DFT results

1. Gd2ZnGa3 (space group Cm, monoclinic): r2SCAN meta-GGA electronic DOS at the Fermi energy 0.23 per eV per atom